DFT results

tetragonal TaCu2Al (P4/mmm) by r²SCAN → lowest Γ-point phonon frequency excluding acoustic modes (imaginary reported as negative) 135.2 cm^-1
AlBAs2 (R3m), at 15 GPa by r²SCAN → lowest Γ-point phonon frequency excluding acoustic modes (imaginary reported as negative) 41.36 cm^-1
cubic NbPt3 (Pm-3m) by r²SCAN → lowest Γ-point phonon frequency excluding acoustic modes (imaginary reported as negative) 101.4 cm^-1
triclinic Cs2Sb2OTe3 (P1) by MACE-MPA-0 (machine-learned potential) → lowest Γ-point phonon frequency excluding acoustic modes (imaginary reported as negative) 20.01 cm^-1
HfTiGe2 (P2/m) by PET-OMat-S (machine-learned potential) → lowest Γ-point phonon frequency excluding acoustic modes (imaginary reported as negative) 70.86 cm^-1
cubic Ba2TiNbO6 (Fm-3m) by GGA-PBEsol → lowest Γ-point phonon frequency excluding acoustic modes (imaginary reported as negative) 122.6 cm^-1, EPC constant λ 0.181, electronic mean free path at room temperature 13.92 nm
WMoN2 (P3m1) by GGA-PBEsol → lowest Γ-point phonon frequency excluding acoustic modes (imaginary reported as negative) 92.73 cm^-1, phonon-limited in-plane resistivity ρ_ab at room temperature 64.76 μΩ·cm, phonon contribution to the c-axis resistivity at room temperature 43.55 μΩ·cm, EPC constant λ 1.279, electronic mean free path at room temperature 1.767 nm
orthorhombic Rb2PdF3Cl (Amm2), on the lattice of K2PdF3Cl by GGA-PBEsol → lowest Γ-point phonon frequency excluding acoustic modes (imaginary reported as negative) 83.39 cm^-1, mean high-frequency relative permittivity 2.789, zero-frequency electronic refractive index (directional average) 1.670
monoclinic LaInSe2 (P2_1/m) by r²SCAN → lowest Γ-point phonon frequency excluding acoustic modes (imaginary reported as negative) 47.38 cm^-1, mean high-frequency relative permittivity 11.09, zero-frequency electronic refractive index (directional average) 3.330
monoclinic Mn2Fe (C2/c) by HSE → lowest Γ-point phonon frequency excluding acoustic modes (imaginary reported as negative) 62.58 cm^-1
hexagonal Ni3Ge (P6_3/mmc) by PET-OMat-S (machine-learned potential) → lowest Γ-point phonon frequency excluding acoustic modes (imaginary reported as negative) 47.02 cm^-1
InGa2AlSb4 (Amm2) by r²SCAN → lowest Γ-point phonon frequency excluding acoustic modes (imaginary reported as negative) 36.94 cm^-1
monoclinic In3AlS6 (Cm) by HSE06+D3(BJ) → lowest Γ-point phonon frequency excluding acoustic modes (imaginary reported as negative) -44.24 cm^-1
tetragonal barium thioaluminate (I422) by r²SCAN → lowest Γ-point phonon frequency excluding acoustic modes (imaginary reported as negative) 46.17 cm^-1
orthorhombic Sc2InAlN4 (Cmmm) by DFT-LDA → lowest Γ-point phonon frequency excluding acoustic modes (imaginary reported as negative) 140.8 cm^-1
rhombohedral Pd3InSnSe2 (R-3m) by GGA-PBEsol → lowest Γ-point phonon frequency excluding acoustic modes (imaginary reported as negative) 34.76 cm^-1, phonon-limited in-plane resistivity ρ_ab at room temperature 98.44 μΩ·cm, phonon contribution to the c-axis resistivity at room temperature 140.0 μΩ·cm, EPC constant λ 1.189, electronic mean free path at room temperature 1.747 nm